With HSE06-D3(BJ)//r2SCAN+rVV10, we obtain for the reaction Ru(chd)(CO)3 → Ru(chd)(CO)2* + CO (Ru(chd)(CO)3 = tricarbonyl(1,3-cyclohexadiene)ruthenium) at a full inhibitor layer of acetic acid (bound by AcOH + OH* → C2H3O2* + H2O; 3.4 per nm²), less one molecule per cell, on amorphous SiO<sub>2</sub> with 4.1 OH/nm² (1.45 nm² cell) (remark: not checked against measurements; one patch of a glass that a learned potential made; the slab has a lower form) a transition-state energy (relative to the separated reactants) of 0.91 eV, an activation barrier (from the adsorbed state) of 1.61 eV, a shift of the transition-state energy by the inhibitor (inhibited less uninhibited surface, each at its best site) of 0.12 eV, a reaction energy (from the separated reactants to the adsorbed products) of 0.72 eV and a reaction energy (from the separated reactants to the separated products) of 0.88 eV. With ωB97M-V//r2SCAN+rVV10, we obtain for the reaction O-H* + Mo(NtBu)2(NMe2)2 → O-Mo(NtBu)2(NMe2)* + HNMe2 (Mo(NtBu)2(NMe2)2 = bis(tert-butylimido)bis(dimethylamido)molybdenum) at a full inhibitor layer of acetylacetone (enol) (bound by Hacac + OH* → C5H7O2* + H2O; 3.6 per nm²), less one molecule per cell, on amorphous Al<sub>2</sub>O<sub>3</sub> with 7.2 OH/nm² (1.11 nm² cell) (remark: not checked against measurements; a lower path may exist; one patch of a glass that a learned potential made; the slab has a lower form) a transition-state energy (relative to the separated reactants) of 0.77 eV and a shift of the transition-state energy by the inhibitor (inhibited less uninhibited surface, each at its best site) of 2.02 eV. Calculations on the reaction O-H* + HfCp(NMe2)3 → O-Hf(C5H5)(NMe2)2* + HNMe2 (HfCp(NMe2)3 = (cyclopentadienyl)tris(dimethylamido)hafnium) at a full inhibitor layer of iodoethane (bound by EtI → C2H5* + I*; 1.7 per nm²), less one molecule per cell, on amorphous HfO<sub>2</sub> with 6.7 OH/nm² (1.19 nm² cell) with r2SCAN+rVV10 (remark: not checked against measurements; one patch of a glass that a learned potential made) yield a transition-state energy (relative to the separated reactants) of -0.83 eV, an activation barrier (from the adsorbed state) of 0.53 eV, a shift of the transition-state energy by the inhibitor (inhibited less uninhibited surface, each at its best site) of 0.90 eV, a reaction energy (from the separated reactants to the adsorbed products) of -1.37 eV and a reaction energy (from the separated reactants to the separated products) of -1.07 eV. Calculations on the reaction N-[C2H6ClSi]* + HfCl4 → N-HfCl3* + [C2H6ClSi]Cl at a full inhibitor layer of dichlorodimethylsilane (bound by SiMe2Cl2 + H* → SiC2H6Cl* + HCl; 2.6 per nm²), less one molecule per cell, on amorphous Si3N4 with 4.3 NH2 and 4.3 NH per nm² (1.16 nm² cell) with optB88-vdW//r2SCAN+rVV10 (remark: not checked against measurements; an unconfirmed saddle; its edge-sharing tetrahedra may be unusually reactive; one patch of a glass that a learned potential made; the slab has a lower form) yield a transition-state energy (relative to the separated reactants) of 1.80 eV and an activation barrier (from the adsorbed state) of 3.43 eV. Calculations on the reaction MoCl5 → MoCl5* (between the inhibitors) at a full inhibitor layer of trimethoxy(propyl)silane (bound by Si(nPr)(OMe)3 → SiC6H15O3* + ½ H2; 1.8 per nm²) on Pt (111), bare (1.67 nm² cell) with rev-vdW-DF2//r2SCAN+rVV10 (remark: not checked against measurements; the inhibitors move aside, over an unknown barrier; the top may be a constrained point on the way into the layer) yield a transition-state energy (relative to the separated reactants) of -0.73 eV. With r2SCAN on r2SCAN+rVV10 geometries, we obtain for the reaction Si-CH3 + HF → Si-F + CH4 of one molecule with one Si-CH3 bond in organosilicate glass (SiCOH) with one methyl group to three Si (modelled as Si30C10O55H30) (at one 1.83 Å bond picked as typical, with the attacked Si bonded to 3 O and 1 C, and the leaving C to 3 H and 1 Si at angles of 110°, 110° and 112° to the bond) (remark: barely checked against measurements; the glass is a bond-switching model; probably about 0.2 eV too low, to judge by coupled cluster on molecules) a transition-state energy (relative to the free gas and the empty glass) of 1.50 eV and an activation barrier (from the molecule's lowest state beside the bond) of 1.86 eV. With optB88-vdW//r2SCAN+rVV10, we obtain for the reaction MoCl5 → MoCl4* + Cl* at a full inhibitor layer of 3-hexyne (bound by hexyne → C6H9* + ½ H2; 3.3 per nm²) on Mo (110), bare (1.54 nm² cell) (remark: not checked against measurements; the top may be a constrained point on the way into the layer) a transition-state energy (relative to the separated reactants) of -0.93 eV. With r2SCAN+rVV10, we obtain for the reaction RuO4 → RuO3* + O* at a full inhibitor layer of 3-hexyne (bound by hexyne → C6H9* + ½ H2; 2.7 per nm²), less one molecule per cell, on Cu (111), bare (1.48 nm² cell) (remark: not checked against measurements) a transition-state energy (relative to the separated reactants) of -3.47 eV, an activation barrier (from the adsorbed state) of 0.01 eV, a shift of the transition-state energy by the inhibitor (inhibited less uninhibited surface, each at its best site) of -0.66 eV and a reaction energy (from the separated reactants to the adsorbed products) of -3.55 eV. With r2SCAN+rVV10, we obtain for the reaction [C4H9O3P]H* + Hf(NMe2)4 → [C4H9O3P]Hf(NMe2)3* + HNMe2 (Hf(NMe2)4 = tetrakis(dimethylamido)hafnium) at a full inhibitor layer of butylphosphonic acid (bound by BuPO3H2 + OH* → PC4H10O3* + H2O; 5.6 per nm²), less one molecule per cell, on Cu2O(100) with 5.6 bridging OH per nm² (a model of copper's native oxide) (1.43 nm² cell) (remark: not checked against measurements; a higher saddle may lie on the way; a surface atom is drawn up, over an unknown barrier; includes a rearrangement of the surface; the reference layer relaxed to a lower form; the top may be a constrained point on the way into the layer) a transition-state energy (relative to the separated reactants) of 1.80 eV. With optB88-vdW//r2SCAN+rVV10, we obtain for the reaction Ru(EtCp)2 → C14H17Ru* + H* (by C-H scission; Ru(EtCp)2 = bis(ethylcyclopentadienyl)ruthenium) at a full inhibitor layer of benzenethiol (bound by PhSH → C6H5* + S* + ½ H2; 1.9 per nm²), less one molecule per cell, on bare Ru(0001) (1.57 nm² cell) (remark: not checked against measurements; an unconfirmed saddle; the inhibitors move aside, over an unknown barrier) a transition-state energy (relative to the separated reactants) of -0.36 eV, an activation barrier (from the adsorbed state) of 1.15 eV and a shift of the transition-state energy by the inhibitor (inhibited less uninhibited surface, each at its best site) of 1.31 eV. With rev-vdW-DF2 on r2SCAN+rVV10 geometries, we obtain for the reaction Si-Si + H2 → Si-H + H-Si of one molecule with one Si-Si bond in hydrogenated amorphous silicon carbide (SiC:H) with 42% H (modelled as Si40C44H60) (at one 2.4 Å bond picked for a low transition state, with the attacked Si bonded to 3 C and 1 Si, and the leaving Si to 3 C and 1 Si at angles of 96°, 101° and 118° to the bond) (remark: barely checked against measurements; the glass is a bond-switching model; other bonds change too; probably about 0.2 eV too low, to judge by coupled cluster on molecules; the highest of 2 saddles) a transition-state energy (relative to the free gas and the empty glass) of 1.99 eV and an activation barrier (from the molecule's lowest state beside the bond) of 2.11 eV. With optB88-vdW//r2SCAN+rVV10, we obtain for the reaction HfCp(NMe2)3 → C11H22HfN3* + H* (by C-H scission; HfCp(NMe2)3 = (cyclopentadienyl)tris(dimethylamido)hafnium) at a full inhibitor layer of 1,2,4-triazole (bound by triazole → C2H3N3*; 2.7 per nm²), less one molecule per cell, on bare W(110) (1.48 nm² cell) (remark: not checked against measurements) a transition-state energy (relative to the separated reactants) of -1.58 eV, an activation barrier (from the adsorbed state) of 0.50 eV, a shift of the transition-state energy by the inhibitor (inhibited less uninhibited surface, each at its best site) of 0.94 eV and a reaction energy (from the separated reactants to the adsorbed products) of -2.82 eV. With optB88-vdW//r2SCAN+rVV10, we obtain for the reaction [CH3O]* + Ru(EtCp)2 → EtCp* + [CH3O]Ru(EtCp)* (Ru(EtCp)2 = bis(ethylcyclopentadienyl)ruthenium) at a full inhibitor layer of trimethoxy(phenyl)silane (bound by SiPh(OMe)3 → SiC8H11O2* + CH3O*; 1.1 per nm²), less one molecule per cell, on clean (100)-oriented TiN surface (1.78 nm² cell) (remark: not checked against measurements; an unconfirmed saddle; its electronic state is in doubt) a transition-state energy (relative to the separated reactants) of 1.40 eV and an activation barrier (from the adsorbed state) of 2.76 eV. Calculations on the reaction O-H* + MoO2Br2 → O-MoOBr2(OH)* on amorphous Ta<sub>2</sub>O<sub>5</sub> with 4.7 OH/nm² (1.27 nm² cell) with HSE06-D3(BJ)//r2SCAN+rVV10 (remark: r2SCAN+rVV10 missed its lab check on barriers; a higher saddle may lie on the way; one patch of a glass that a learned potential made; other bonds change too; the slab has a lower form) yield a transition-state energy (relative to the separated reactants) of -1.48 eV. With r2SCAN+rVV10, we obtain for the reaction Si-N + NH3 → Si-NH2 + H-N of one molecule with one Si-N bond in a-SiBCN (8 at.% H, Si<sub>28</sub>B<sub>24</sub>N<sub>54</sub>C<sub>8</sub>H<sub>10</sub> supercell) (at one 1.74 Å bond picked as typical, with the attacked Si bonded to 4 N, and the leaving N to 1 B and 2 Si at angles of 116° and 121° to the bond) (remark: barely checked against measurements; the glass is a bond-switching model; other bonds change too; this glass's gap and easiest reactions may be those of defects; probably about 0.2 eV too low, to judge by coupled cluster on molecules; the attacked bond doesn't fully break) a transition-state energy (relative to the free gas and the empty glass) of 2.27 eV and an activation barrier (from the molecule's lowest state beside the bond) of 1.90 eV. With PBE0-D3(BJ) on r2SCAN+rVV10 geometries, we obtain for the reaction Zr-O + H2O → Zr-OH + H-O of one molecule with one Zr-O bond in a-ZrO<sub>2</sub> (at one 2.05 Å bond picked as typical, with the attacked Zr bonded to 7 O, and the leaving O to 3 Zr at angles of 98° and 140° to the bond) (remark: barely checked against measurements; a learned potential made the glass; other bonds change too; probably about 0.2 eV too low, to judge by coupled cluster on molecules; the search is unsure in glasses with a metal; the attacked bond doesn't fully break) a transition-state energy (relative to the free gas and the empty glass) of 1.66 eV and an activation barrier (from the molecule's lowest state beside the bond) of 0.15 eV. With rev-vdW-DF2 on r2SCAN+rVV10 geometries, we obtain for the reaction Hf-O + H2O → Hf-OH + H-O of one molecule with one Hf-O bond in a-Hf<sub>2</sub>Si<sub>2</sub>O<sub>5</sub>N<sub>2</sub> (lowest found in a search over such bonds) (remark: barely checked against measurements; a learned potential made the glass; probably about 0.2 eV too low, to judge by coupled cluster on molecules; the search is unsure in glasses with a metal; the attacked bond doesn't fully break) a transition-state energy (relative to the free gas and the empty glass) of -0.84 eV. With PBE0-D3(BJ) on r2SCAN+rVV10 geometries, we obtain for the reaction Zn-O + H2O → Zn-OH + H-O of one molecule with one Zn-O bond in a-Zn<sub>2</sub>SiO<sub>4</sub> (mean over 3 typical bonds) (remark: barely checked against measurements; a learned potential made the glass; probably about 0.2 eV too low, to judge by coupled cluster on molecules; the search is unsure in glasses with a metal; many such bonds gave no path; at some sites the attacked bond doesn't fully break; a higher saddle may lie on the way; at some sites a higher saddle may lie on the way; at some sites it includes a lasting rearrangement of the glass) a transition-state energy (relative to the free gas and the empty glass) of 1.14 eV. Calculations on the reaction MoOCl4 → MoCl4* + O* on Co (0001), bare (0.84 nm² cell) with RPBE//r2SCAN+rVV10 (remark: r2SCAN+rVV10 missed its lab check on barriers; other bonds change too; the path was followed in a higher electronic state) yield a transition-state energy (relative to the separated reactants) of -0.75 eV. With r2SCAN on r2SCAN+rVV10 geometries, we obtain for the reaction Na-O + H2O → Na-OH + H-O of one molecule with one Na-O bond in a-Na<sub>2</sub>Si<sub>2</sub>O<sub>5</sub> (at one 2.2 Å bond picked as typical, with the attacked Na bonded to 6 O, and the leaving O to 1 Si and 3 Na at angles of 93°, 103° and 124° to the bond) (remark: barely checked against measurements; a learned potential made the glass; other bonds change too; probably about 0.2 eV too low, to judge by coupled cluster on molecules; the search is unsure in glasses with a metal; the attacked bond doesn't fully break) a transition-state energy (relative to the free gas and the empty glass) of 0.44 eV. With r2SCAN+rVV10, we obtain for the reaction Si-C + HF → Si-F + H-C of one molecule with one Si-C bond in amorphous silicon oxycarbide with 9% C and no H (modelled as Si42C10O64) (at one 2.05 Å bond picked for a low transition state, with the attacked Si bonded to 2 O and 2 C, and the leaving C to 4 Si at angles of 100°, 101° and 113° to the bond) (remark: barely checked against measurements; the glass is a bond-switching model; probably about 0.2 eV too low, to judge by coupled cluster on molecules) a transition-state energy (relative to the free gas and the empty glass) of 0.83 eV and an activation barrier (from the molecule's lowest state beside the bond) of 1.25 eV.